Simulation summary

PBEsol predicts that orthorhombic VWN2 in Pmm2 has an average DOS within approximately ±0.2 eV of the Fermi level of 0.471 states/eV per atom. PET-OMat-S (machine-learned potential) predicts that monoclinic Pt3PdGeSi3 in Pm (remark: without LO-TO splitting) has a highest phonon wavenumber at q = 0 (without LO–TO splitting) of 378 cm^-1.